DFT results

MnInF3 (Pm-3m, #221) by r2SCAN+U -> density 4.94 g/cm³, energy above competing phases 60 meV/atom
Ca3Cu3Si4 (Cmcm, #63) by DFT-r2SCAN -> density 3.70 g/cm³, energy above competing phases 11 meV/atom, cohesive energy 4.13 eV/atom, states at Fermi level 0.39 per eV per atom
ZrCuAl2 (R-3m) by DFT-PBEsol -> density 5.49 g/cm³, states at Fermi level 0.27 per eV per atom
Cs2YInF6 (Fm-3m, #225) by DFT-r2SCAN -> density 4.40 g/cm³, energy above competing phases 90 meV/atom, cohesive energy 4.62 eV/atom